amorphous Al2O3 with 7.2 F per nm², surface O atom (bonded to 2 Al; 4.2 Å below the adsorbate-free surface's top heavy atom) beside intact adsorbed ZrCl4, coverage 0.90 per nm²
functional: r²SCAN+rVV10
remark: one small patch, and a learned potential made the glass; the surface is metastable, as it has a lower form; a bond of the surface opens
bond distance R(O–Al): 1.79 Å

diamond cubic elemental silicon [Fd-3m], substitutional Al atom complexed with an interstitial O atom, +1 charge state, C_2v configuration
functional: RPBE at r²SCAN's lattice
defect bond length d_O-Al from a single-k-point calculation in the 64-site supercell: 1.814 Å